Computed values

## Nb6WCN6 (space group Cm, No. 8)
r²SCAN results
lattice parameter a: 17.97 angstrom
b-axis lattice constant: 2.947 angstrom
c: 5.861 angstrom

## CoPt3 (space group Pm-3m), Mn substituting for Pt, 1 in 24
GGA-PBEsol results
lattice parameter a: 3.823 angstrom
⟨d⟩ from the doped site to its 12 NNs: 2.678 angstrom
volume change per atom: -0.574 %